Computed values

Task: estimate the r²SCAN+rVV10 result for the reaction Hf* + 4 F* + 3 Hhfac(g) → Hf vacancy + HfF(hfac)3(g) + 3 HF(g) at a top Hf atom (originally bonded to already come out onto the surface, 6.3 Å from its site, and has 6 F) on fluorinated monoclinic HfO2(-111) surface at a F coverage of 18.3 nm⁻² (in a rebuilt form of the surface, 1.31 nm² cell) (remark: this method missed its lab check on which materials etch; the surface has many rebuilt forms, and lower ones may exist; the surface is metastable, as it has a lower form).
Answer: ΔE_overall per atom removed 2.25 eV

Task: estimate the rev-vdW-DF2//r²SCAN+rVV10 result for the reaction Zr* + 4 F* + TMEDA(g) → ZrF4(TMEDA)(g) (TMEDA = tetramethylethylenediamine) at the added Zr atom (originally bonded to 6 F) on β-ZrF4(100) with one additional formula unit of ZrF4 (1.54 nm² cell) (remark: not checked against measurements).
Answer: ΔE_overall per atom removed -0.42 eV

Q: What does HSE06-D3(BJ)//r²SCAN+rVV10 give for the reaction Al* + 3 F* + 2 HI(g) → Al vacancy + AlFI2(g) + 2 HF(g) at a top Al atom (originally bonded to 5 F) on fivefold-coordinated site on the α-AlF3 (01-12) surface (1.92 nm² cell) (remark: r2SCAN+rVV10 missed its lab check on which materials etch)?
A: The ΔE_overall per atom removed is 5.64 eV.

Task: estimate the ωB97M-V//r²SCAN+rVV10 result for the etch reaction 1/2 Al2O3(s) + 3 HCl(g) + 2 NH3(g) → AlCl3(NH3)2(g) + 1.5 H2O(g) of bulk solid Al2O3 (R-3c) (remark: only r2SCAN+rVV10 has a lab check's verdict).
Answer: ΔE_overall per atom removed -1.03 eV